DFT results

Fe3Ni2, (001) film, about 13 Å thick ({100} on the underlying tetragonal axes)
functional: GGA-PBEsol
lattice constant a: 2.619 Å
lattice constant b: 3.173 Å
mean distance to the nearest neighbour: 2.409 Å
height between the outermost atoms: 11.73 Å

NaGaTe2 (space group I4/mcm), (101) surface, 15.5 Å film
functional: DFT-LDA
electron affinity: 4.46 eV